First-principles data

| Compound | Symmetry | System | expt. | Functional | Remark | Result |
|---|---|---|---|---|---|---|
| MgNi5P2(010) slab | Immm | d_slab = 15.9 Å | - | BEEF-vdW | doubtful: it includes the strain energy of another functional's geometry | surface energy 1.65 J/m2 |
| MgPtAl5 | P4/mmm | - | - | DFT-PBEsol | - | density of states within about 0.4 eV of the Fermi level 0.340 states/eV per atom |
| FePt2Au(11-20) slab | R-3m | d_slab = 5.5 Å | - | r2SCAN+rVV10 | - | work function 4.97 eV |
| WP2 | C2/m | (110) surface, 8.7 Å film | - | r2SCAN+SOC | doubtful: it includes the strain energy of another functional's geometry | surface energy 1.36 J/m2 |
| Ca3Ga4Si2 | - | (110) film, about 8 Å thick (on the ordered crystal's own axes), with Y for the outermost Ca | - | DFT-r2SCAN | - | work function 4.22 eV |
| L12 AuCu3 | - | Sn_Au, 1 of 8 replaced | - | DFT-r2SCAN | - | lattice constant a 3.747 Å; mean distance from the doped site to its 12 nearest neighbours 2.675 Å; change in volume per atom 1.133 % |
| Sc2Ti6AsP3 | Amm2 | - | - | PET-OMAD-S (machine-learned potential) | - | shear modulus (Hill average) 69.21 GPa; Young's modulus (Hill average) 176.2 GPa; highest zone-centre vibration of the computed cell 386.6 cm⁻¹; energy of mixing from ScTi3As2 and ScTi3P2 in the I4mm structure 2.422 meV/atom; Poisson's ratio (Hill average) 0.273; longitudinal speed of sound in a polycrystal 6.742 km/s |
| Zn2SeTe | Cm | - | ZnSe0.5Te0.5 (alloy, F-43m): band gap = 2.12 eV | DFT-HSE06 | - | computed band gap 1.97 eV |
| FeCoGa | I4mm | - | - | DFT-r2SCAN | doubtful; without LO-TO splitting | highest zone-center phonon frequency 288 cm-1 |
| AlIn2As3 | Cmc21 | - | - | DFT-r2SCAN | - | mean electron effective mass 0.06 m_e |
| V2W3N5 | P-6m2 | neutral V-on-W antisite (site 2 of 2), 40-atom cell, from the pure elements | - | DFT-HSE06 | doubtful: it includes the strain energy of another functional's geometry | formation energy -2.85 eV |
| BeZnTe2 | I-42d | Ga_Zn, 1 of 8 replaced | - | M08-HX | - | computed widest gap near the Fermi level 1.777 eV; computed gap between filled and empty levels 0.000 eV |